## Ta8NbW2 (C2/m)
r²SCAN results
Ta 5d orbital occupancy per atom: 4.0
occupied Ta 5d band centre relative to EF: -1.85 eV
Nb 4d orbital occupancy per atom: 4.4
occupied Nb 4d band centre relative to EF: -1.69 eV
W 5d orbital occupancy per atom: 5.0
occupied W 5d band centre relative to EF: -1.98 eV

## NaWO3 (Pm-3m)
r2SCAN+U results
shear modulus of elasticity: 108 GPa
modulus of elasticity in tension: 277 GPa
Poisson's ratio ν: 0.29
crystal density: 7.21 g/cm³
K: 215 GPa
universal anisotropy index A^U: 1.5

## Er3Ni13B2 (P6/mmm)
r²SCAN results
remark: metallic, and in good metals electrons carry most of the heat
bulk/shear modulus ratio: 2.05
longitudinal wave velocity: 5.48 km s⁻¹
speed of sound (transverse waves): 2.98 km s⁻¹
mean sound velocity vm: 3.32 km s⁻¹
ΘD: 429 K
minimum lattice thermal conductivity κ_min: 1.2 W/mK

## C19H25NO8 (P1)
r2SCAN+rVV10 results
first-order pressure coefficient of the electronic gap: -89.4 meV/GPa
computed derivative of the band gap with respect to ln V: 0.96 eV
computed logarithmic volume derivative of the minimum direct bandgap: 0.90 eV
K: 10.7 GPa

## SrZn(SO4)2 (R-3)
r²SCAN results
15 component of the elastic stiffness tensor in Voigt notation: 0.1 GPa

## Cs3La2YTe6 (C2/m)
HSE results
computed bandgap energy: 2.13 eV

## Na2Nb4O11 (Cc)
r²SCAN results
bulk/shear modulus ratio: 2.43
longitudinal wave velocity: 6.54 km s⁻¹
speed of sound (transverse waves): 3.37 km s⁻¹
mean sound velocity vm: 3.78 km s⁻¹
ΘD: 489 K
minimum lattice thermal conductivity κ_min: 1.4 W/mK

## Co2Ga (I4/mmm)
r²SCAN results
net magnetization: 1.08 μB/atom